Computed values

## tetragonal (P42/nmc) ZrO2 with Gd on 12.5% of the cation sites and compensating vacancies on 3.12% of the O sites, clamped to the polar phase's (001) plane at 0% biaxial strain, in its own lowest orientation, one quasi-random Zr28Gd4O62 cell
r2SCAN+rVV10 results
remark: the tetragonal cell is distorted, and is tetragonal only on average
mean bond length of gadolinium atoms: 2.364 Å